Computed values

Task: estimate the r²SCAN+rVV10 result for Rb₃ThPu₂Te₆ (C2/m).
Answer: EFG tensor eigenvalue V_zz for Th 3.52 ×10²¹ V/m², η_Q(Th) 0.20, modulus of the thorium nuclear quadrupole coupling e²Qq/h 265 MHz and maximum thorium nuclear quadrupole resonance (NQR) frequency 78.8 MHz

Task: estimate the r²SCAN result for La₃Ga₄Si₂ (C2/m).
Answer: EFG tensor eigenvalue V_zz for Si -2.11 ×10²¹ V/m² and η_Q(Si) 0.23

Q: What does r²SCAN give for LaZrP₂ (R3̄m)?
A: The EFG tensor eigenvalue V_zz for La is -1.27 ×10²¹ V/m², the η_Q(La) is 0.00, the modulus of the lanthanum nuclear quadrupole coupling e²Qq/h is 6.34 MHz, the maximum lanthanum nuclear quadrupole resonance (NQR) frequency is 1.36 MHz, the EFG tensor eigenvalue V_zz for Zr is -1.78 ×10²¹ V/m² and the η_Q(Zr) is 0.00.

Task: estimate the r²SCAN result for Na₄Sc₃CrSe₈ (R3̄m).
Answer: EFG tensor eigenvalue V_zz for Sc 0.55 ×10²¹ V/m², η_Q(Sc) 0.15, modulus of the scandium nuclear quadrupole coupling e²Qq/h 2.91 MHz, maximum scandium nuclear quadrupole resonance (NQR) frequency 0.621 MHz, EFG tensor eigenvalue V_zz for Cr -0.48 ×10²¹ V/m² and η_Q(Cr) 0.02